1. H-terminated Si(100)-(2×1) with one H per dimer atom, reaction Si-H* + HfCp(NMe2)3 → Si-Hf(C5H5)(NMe2)2* + HNMe2 (ligand exchange on a hydrogen-ended surface), 1.18 nm² slab cell: transition-state theory on HSE06-D3(BJ)//r²SCAN+rVV10 (remark: not checked against measurements) log10(k/s⁻¹) from the adsorbed state at 100 °C 5.5, log10(k/s⁻¹) from the adsorbed state at 200 °C 7.0, log10(k/s⁻¹) from the adsorbed state at 300 °C 7.9, log10(k/s⁻¹) from the adsorbed state at 400 °C 8.6
2. α-quartz SiO2(0001) with 9.7 geminal silanols per nm², etch step (*O)2Si(OH)2 + HF(g) + H2O(g) → (*O)SiF(OH)2 + *OH + H2O(g) (HF breaking the Si-O back bond, with H2O as the proton's relay), 1.44 nm² cell: transition-state theory on ωB97M-V//r²SCAN+rVV10 with a CCSD(T) cluster correction (remark: r2SCAN+rVV10 missed its lab check on barriers; the products lie above the transition state) log10(k/s⁻¹) from the adsorbed state at 25 °C -15.0, log10(k/s⁻¹) from the adsorbed state at 250 °C -3.8, log10(k/s⁻¹) from the adsorbed state at 600 °C 2.2
3. Si0.5Ge0.5(100) (2×1) reconstruction with one H on each atom of the dimers, etch step (*Ge)(*GeH)(*Si)SiH + HF(g) + H2O(g) → (*Ge)(*GeH)(*Si)SiF + H2(g) + H2O(g) (HF replacing H, with H2O as the proton's relay), initial bond lengths at one Si site: Si–H 1.49 Å, Si–Si 2.36 Å, Si–Ge 2.40 and 2.45 Å, cell area 1.22 nm²: transition-state theory on HSE06-D3(BJ)//r²SCAN+rVV10 (remark: r2SCAN+rVV10 missed its lab check on barriers; one random arrangement of the alloy) log10(k/s⁻¹) from the adsorbed state at 25 °C -5.8, log10(k/s⁻¹) from the adsorbed state at 250 °C 1.8, log10(k/s⁻¹) from the adsorbed state at 600 °C 5.7